r2SCAN gives the (110) face of InLa3Mg2 in P4/mmm (5.5 Å thick) a density of electronic states g(E) within roughly 0.2 eV on either side of the Fermi level of 1.155 states/eV per atom.

LDA gives the (11-20) face of AlCoRhRu in P3m1 (8.2 Å thick) (remark: doubtful: it includes the strain energy of another functional's geometry) an E_surf of 2.6 J/m2.

SevenNet-0 (machine-learned potential) predicts that double perovskite CuIrO6Sr2 (remark: not the ground state; doubtful: it relaxed to a cell whose proportions differ from the given one's by over 8%) has a volume per atom of 13 Å³ per atom.

DD-PBE0 gives tellurium incorporated on the selenium sublattice (Te_{Se}) (site 1 of 2) in AuBiOSe in P21 (1-in-8 replacement) a calculated largest eigenvalue gap in the neighborhood of the Fermi level of 1.067 eV and a calculated energy separation between the highest filled and lowest empty states of 1.067 eV.

HSE06 gives Fe substituting for Si in ZnSiO3 in Ibam (1 in 8) a calculated largest eigenvalue gap in the neighborhood of the Fermi level of 2.056 eV, a calculated energy separation between the highest filled and lowest empty states of 1.958 eV, a net spin magnetisation per cell of 4 Bohr magnetons and a maximum atom-resolved spin moment of 3.310 Bohr magnetons.

LDA predicts that Pb substituting for Mg in Mg2Sc2Au3Zn in P-4m2 (1 in 8) has a density of electronic states g(E) within roughly 0.4 eV on either side of the Fermi level of 0.483 states/eV per atom.

LDA predicts that Ir4Ru5 in I4/mmm (remark: doubtful: it includes the strain energy of another functional's geometry) has a ΔE_f of 0.0 eV atom⁻¹.

HSEsol predicts that the (100) face of CoSi2Ti2 in P4/mbm (5.9 Å thick) has a calculated E_g of 0.0 eV.

r2SCAN gives the (10-10) face of AlGa2Pd4Sc in R-3m (5.1 Å thick) an average nearest-neighbor distance of 2.545 Å, a film thickness measured between the outermost atomic centers of 4.051 Å and a minimum interatomic distance of 2.471 Å.

r²SCAN+rVV10 gives manganese incorporated on the chromium sublattice (Mn_{Cr}) in CrH6Sc2 in Fm-3m (1-in-4 replacement) (remark: doubtful: the moment doesn't fit the electron count, so bands are partly filled on this k-mesh) a calculated largest eigenvalue gap in the neighborhood of the Fermi level of 0.657 eV and a calculated energy separation between the highest filled and lowest empty states of 0.000 eV.

r2SCAN predicts that C substituting for N (next to 2 In and 4 Sc) in Sc3InN4 in I4/mmm (6.25% C) has a cell parameter a of 4.547 Å, a c-axis length of 9.192 Å, a mean distance between the dopant and its 6 nearest neighbours of 2.296 Å and a per-atom volume change ΔV/V_0 of 0.730 %.

N12 gives Cd7HgO8 in Cmmm (remark: doubtful: it includes the strain energy of another functional's geometry) a ΔE_f of -0.9 eV atom⁻¹.

BEEF-vdW predicts that N4Sc4Zr in I4/m (remark: doubtful: it includes the strain energy of another functional's geometry) has a ΔE_f of -1.7 eV atom⁻¹.

HSE06+D3 gives C2F6MgO6S2 in R-3 a m_e* of 0.93 m_e.

DD-PBE0 gives TlCrF6 in R-3 a calculated largest eigenvalue gap in the neighborhood of the Fermi level of 4.219 eV, a calculated energy separation between the highest filled and lowest empty states of 4.219 eV and a maximum atom-resolved spin moment of 2.852 Bohr magnetons.

PBEsol predicts that the (101) face of O2TeU2 in I4/mmm (7.4 Å thick) has an average nearest-neighbor distance of 2.383 Å, a film thickness measured between the outermost atomic centers of 5.788 Å and a minimum interatomic distance of 2.130 Å.